DFT results

| Crystal | Symmetry | Method | Formation energy [eV/atom] |
|---|---|---|---|
| monoclinic BiClF3Rb | C2/m, No. 12 | DFT (r2SCAN) | -2.46 |